Calculated properties

La₃MgO (space group Cmmm) | r2SCAN+rVV10 | orbital-resolved DOS at E_F for La 5d (eV⁻¹ per La atom) 0.97 | orbital-resolved DOS at E_F for La 4f (eV⁻¹ per La atom) 0.10 | orbital-resolved DOS at E_F for O 2p (eV⁻¹ per O atom) 0.050
FeIrS₄ (space group P2₁/c) | r2SCAN meta-GGA | orbital-resolved DOS at E_F for Fe 3d (eV⁻¹ per Fe atom) 1.11 | orbital-resolved DOS at E_F for Ir 5d (eV⁻¹ per Ir atom) 0.38 | orbital-resolved DOS at E_F for S 3p (eV⁻¹ per S atom) 0.34
Ni₄Rh₄Pt (space group I4/mmm) | r2SCAN meta-GGA | orbital-resolved DOS at E_F for Ni 3d (eV⁻¹ per Ni atom) 0.68 | orbital-resolved DOS at E_F for Rh 4d (eV⁻¹ per Rh atom) 0.86 | orbital-resolved DOS at E_F for Pt 5d (eV⁻¹ per Pt atom) 0.41
MnFePt2 (space group P4/mmm) | r2SCAN meta-GGA | orbital-resolved DOS at E_F for Mn 3d (eV⁻¹ per Mn atom) 0.17 | orbital-resolved DOS at E_F for Fe 3d (eV⁻¹ per Fe atom) 0.69 | orbital-resolved DOS at E_F for Pt 5d (eV⁻¹ per Pt atom) 0.17
HfTa5C4 (space group C2/m) | r2SCAN meta-GGA | orbital-resolved DOS at E_F for Hf 5d (eV⁻¹ per Hf atom) 0.18 | orbital-resolved DOS at E_F for Ta 5d (eV⁻¹ per Ta atom) 0.43 | orbital-resolved DOS at E_F for C 2p (eV⁻¹ per C atom) 0.070
YPtSn (space group Pnma) | r2SCAN meta-GGA | orbital-resolved DOS at E_F for Y 4d (eV⁻¹ per Y atom) 0.56 | orbital-resolved DOS at E_F for Pt 5d (eV⁻¹ per Pt atom) 0.19 | orbital-resolved DOS at E_F for Sn 5s (eV⁻¹ per Sn atom) 0.028 | orbital-resolved DOS at E_F for Sn 5p (eV⁻¹ per Sn atom) 0.35
Ac4Mg3Cd (space group P4/mmm) | r2SCAN meta-GGA | orbital-resolved DOS at E_F for Ac 6d (eV⁻¹ per Ac atom) 1.52 | orbital-resolved DOS at E_F for Ac 5f (eV⁻¹ per Ac atom) 0.20 | orbital-resolved DOS at E_F for Cd 4d (eV⁻¹ per Cd atom) 0.020
PdCuZnGa (space group F-43m) | r2SCAN meta-GGA | orbital-resolved DOS at E_F for Pd 4d (eV⁻¹ per Pd atom) 0.20 | orbital-resolved DOS at E_F for Cu 3d (eV⁻¹ per Cu atom) 0.083 | orbital-resolved DOS at E_F for Zn 3d (eV⁻¹ per Zn atom) 0.009 | orbital-resolved DOS at E_F for Ga 4s (eV⁻¹ per Ga atom) 0.079 | orbital-resolved DOS at E_F for Ga 4p (eV⁻¹ per Ga atom) 0.42
NiTi₂S₄ (space group C2/m) | r2SCAN meta-GGA | orbital-resolved DOS at E_F for Ni 3d (eV⁻¹ per Ni atom) 0.40 | orbital-resolved DOS at E_F for Ti 3d (eV⁻¹ per Ti atom) 0.71 | orbital-resolved DOS at E_F for S 3p (eV⁻¹ per S atom) 0.074
GdScSb (space group P4/nmm) | r2SCAN+rVV10 | orbital-resolved DOS at E_F for Gd 5d (eV⁻¹ per Gd atom) 0.48 | orbital-resolved DOS at E_F for Gd 4f (eV⁻¹ per Gd atom) 0.021 | orbital-resolved DOS at E_F for Sc 3d (eV⁻¹ per Sc atom) 0.84 | orbital-resolved DOS at E_F for Sb 5s (eV⁻¹ per Sb atom) 0.006 | orbital-resolved DOS at E_F for Sb 5p (eV⁻¹ per Sb atom) 0.070
HfNbSi (space group I4/mmm) | r2SCAN meta-GGA | orbital-resolved DOS at E_F for Hf 5d (eV⁻¹ per Hf atom) 0.46 | orbital-resolved DOS at E_F for Nb 4d (eV⁻¹ per Nb atom) 0.59 | orbital-resolved DOS at E_F for Si 3p (eV⁻¹ per Si atom) 0.14
LuRuGa₂ (space group P2₁/m) | r2SCAN meta-GGA | orbital-resolved DOS at E_F for Lu 5d (eV⁻¹ per Lu atom) 0.36 | orbital-resolved DOS at E_F for Lu 4f (eV⁻¹ per Lu atom) 0.004 | orbital-resolved DOS at E_F for Ru 4d (eV⁻¹ per Ru atom) 0.69 | orbital-resolved DOS at E_F for Ga 4s (eV⁻¹ per Ga atom) 0.032 | orbital-resolved DOS at E_F for Ga 4p (eV⁻¹ per Ga atom) 0.25
La₆IrZn₅ (space group Cmmm) | r2SCAN meta-GGA | orbital-resolved DOS at E_F for La 5d (eV⁻¹ per La atom) 1.00 | orbital-resolved DOS at E_F for La 4f (eV⁻¹ per La atom) 0.13 | orbital-resolved DOS at E_F for Ir 5d (eV⁻¹ per Ir atom) 0.28 | orbital-resolved DOS at E_F for Zn 3d (eV⁻¹ per Zn atom) 0.014
Ca₂Pd₃InGa₄ (space group P4̄m2) | r2SCAN meta-GGA | orbital-resolved DOS at E_F for Ca 3d (eV⁻¹ per Ca atom) 0.40 | orbital-resolved DOS at E_F for Pd 4d (eV⁻¹ per Pd atom) 0.25 | orbital-resolved DOS at E_F for In 5s (eV⁻¹ per In atom) 0.039 | orbital-resolved DOS at E_F for In 5p (eV⁻¹ per In atom) 0.29 | orbital-resolved DOS at E_F for Ga 4s (eV⁻¹ per Ga atom) 0.057 | orbital-resolved DOS at E_F for Ga 4p (eV⁻¹ per Ga atom) 0.55
Ru₆SiP₃ (space group P2₁/m) | r2SCAN meta-GGA | orbital-resolved DOS at E_F for Ru 4d (eV⁻¹ per Ru atom) 0.90 | orbital-resolved DOS at E_F for Si 3p (eV⁻¹ per Si atom) 0.16 | orbital-resolved DOS at E_F for P 3p (eV⁻¹ per P atom) 0.11
Ce₆US₁₂ (space group R3̄) | r2SCAN+rVV10 | orbital-resolved DOS at E_F for Ce 5d (eV⁻¹ per Ce atom) 0.016 | orbital-resolved DOS at E_F for Ce 4f (eV⁻¹ per Ce atom) 3.20 | orbital-resolved DOS at E_F for U 6d (eV⁻¹ per U atom) 0.059 | orbital-resolved DOS at E_F for U 5f (eV⁻¹ per U atom) 0.45 | orbital-resolved DOS at E_F for S 3p (eV⁻¹ per S atom) 0.014
ZnGe12Si16P3 (space group P1) | r2SCAN meta-GGA | orbital-resolved DOS at E_F for Zn 3d (eV⁻¹ per Zn atom) 0.005 | orbital-resolved DOS at E_F for Ge 4s (eV⁻¹ per Ge atom) 0.031 | orbital-resolved DOS at E_F for Ge 4p (eV⁻¹ per Ge atom) 0.077 | orbital-resolved DOS at E_F for Si 3p (eV⁻¹ per Si atom) 0.077 | orbital-resolved DOS at E_F for P 3p (eV⁻¹ per P atom) 0.33
Ta3C2As (space group P63/mmc) | r2SCAN meta-GGA | orbital-resolved DOS at E_F for Ta 5d (eV⁻¹ per Ta atom) 0.65 | orbital-resolved DOS at E_F for C 2p (eV⁻¹ per C atom) 0.18 | orbital-resolved DOS at E_F for As 4s (eV⁻¹ per As atom) 0.027 | orbital-resolved DOS at E_F for As 4p (eV⁻¹ per As atom) 0.20
Pd₅Ag₂Sn (space group I4/mmm) | r2SCAN meta-GGA | orbital-resolved DOS at E_F for Pd 4d (eV⁻¹ per Pd atom) 0.12 | orbital-resolved DOS at E_F for Ag 4d (eV⁻¹ per Ag atom) 0.029 | orbital-resolved DOS at E_F for Sn 5s (eV⁻¹ per Sn atom) 0.096 | orbital-resolved DOS at E_F for Sn 5p (eV⁻¹ per Sn atom) 0.20
MoRhPt₄ (space group C2/m) | r2SCAN meta-GGA | orbital-resolved DOS at E_F for Mo 4d (eV⁻¹ per Mo atom) 1.54 | orbital-resolved DOS at E_F for Rh 4d (eV⁻¹ per Rh atom) 2.03 | orbital-resolved DOS at E_F for Pt 5d (eV⁻¹ per Pt atom) 0.80
LaRe₂Si₂ (space group Imma) | r2SCAN meta-GGA | orbital-resolved DOS at E_F for La 5d (eV⁻¹ per La atom) 0.24 | orbital-resolved DOS at E_F for La 4f (eV⁻¹ per La atom) 0.057 | orbital-resolved DOS at E_F for Re 5d (eV⁻¹ per Re atom) 0.45 | orbital-resolved DOS at E_F for Si 3p (eV⁻¹ per Si atom) 0.097
Ba2PdAu (space group Fm-3m) | r2SCAN meta-GGA | orbital-resolved DOS at E_F for Ba 5d (eV⁻¹ per Ba atom) 0.66 | orbital-resolved DOS at E_F for Pd 4d (eV⁻¹ per Pd atom) 0.080 | orbital-resolved DOS at E_F for Au 5d (eV⁻¹ per Au atom) 0.032
Sn₃AsS₆ (space group P2₁/m) | r2SCAN+rVV10 | orbital-resolved DOS at E_F for Sn 5s (eV⁻¹ per Sn atom) 0.19 | orbital-resolved DOS at E_F for Sn 5p (eV⁻¹ per Sn atom) 0.061 | orbital-resolved DOS at E_F for As 4s (eV⁻¹ per As atom) 0.027 | orbital-resolved DOS at E_F for As 4p (eV⁻¹ per As atom) 0.12 | orbital-resolved DOS at E_F for S 3p (eV⁻¹ per S atom) 0.21
Y2Rh5InB2 (space group P4/mbm) | r2SCAN meta-GGA | orbital-resolved DOS at E_F for Y 4d (eV⁻¹ per Y atom) 0.29 | orbital-resolved DOS at E_F for Rh 4d (eV⁻¹ per Rh atom) 0.31 | orbital-resolved DOS at E_F for In 5s (eV⁻¹ per In atom) 0.016 | orbital-resolved DOS at E_F for In 5p (eV⁻¹ per In atom) 0.25 | orbital-resolved DOS at E_F for B 2p (eV⁻¹ per B atom) 0.16